Calculated properties

With HSE, we obtain for the intermetallic Mn₄GaAl₅(100) surface [C2/m, No. 12] (5.9 Å film) a vacuum work function of 4.3 eV. With r²SCAN, we obtain for a Ge atom occupying a Ga lattice site (site 3 of 3) in Ga₃AlP₂Sb₂ [Pm, No. 6] (1 in 12) a unit-cell parameter a of 6.712 Å, a b of 4.116 Å, a lattice constant c of 7.078 Å, a mean dopant–neighbour distance over the 4 closest atoms of 2.560 Å and a change in cell volume per atom of 0.659 %. Calculations on a neutral As interstitial in Y₄AsSe₃ [Pm3̄m, No. 221] (32-atom cell, from the pure elements) with r²SCAN yield an E_form of 2.6 eV. Calculations on a neutral Te-on-Ca antisite defect in calcium lanthanum yttrium telluride Ca₃LaY₃Te₈ [R3̄m, No. 166] (30-atom cell, from the pure elements) with GGA-PBEsol (remark: doubtful: the cell, or its vacuum, may be too small for this result) yield an E_form of 3.1 eV. With PET-OMat-S (machine-learned potential), we obtain for a Rh atom occupying a Pd lattice site (next to 6 Cu and 8 Pd) in intermetallic Pd₇Cu₄Ga [P3̄m1, No. 164] (1 in 21) a substitutional energy of 0.7 eV. Calculations on Ba substituting for Rb in RbNa2Au3Bi2 [R-3m] (1 in 4) with r²SCAN (remark: doubtful: two programs disagree under PBEsol) yield a unit-cell parameter a of 5.875 Å and a lattice constant c of 22.65 Å. Calculations on Sr2SnPbH12 [R-3] with MS2 yield a formation enthalpy of 0.0 eV/atom. Calculations on Co substituting for Pt (4-fold site) in Sr2MnPt3Si4 [C222] (1 in 9) with r²SCAN (remark: doubtful) yield a substitutional energy of 1.8 eV.